Simulation summary

[r²SCAN] trigonal Mg3Ag4In2Ga2 (space group P-3m1): mean atomic volume = 20.1 Å^3/atom
[r²SCAN] hexagonal DyCuSn (space group P6_3mc): plasma energy ħω_p = 2.01 eV, RMS Fermi velocity = 5.35 ×10⁵ m/s, resistivity–mean free path product (ρλ) = 72.5 ×10⁻¹⁶ Ω m², ħω_p,min = 1.33 eV, Drude plasma energy (maximum over directions) = 2.27 eV, figure of merit ρλ along the optimal transport axis = 58.7 ×10⁻¹⁶ Ω m²
[r²SCAN+U] Hg2Co2O2(SO4)2·H2O (space group Pbcm): n-type DOS effective mass = 0.61 m_0, effective density of states in the conduction band at room temperature = 1.2e+19 cm⁻³, energy difference from the first conduction band to the next with the same spin = 0.21 eV, hole effective mass mp* = 45 m_0, m*_DOS,h = 17 m_0, Nv at room temperature = 1.7e+21 cm⁻³
[r²SCAN] monoclinic Ni3AsP (space group P2_1/c): density of states at the Fermi energy = 0.38 per eV per atom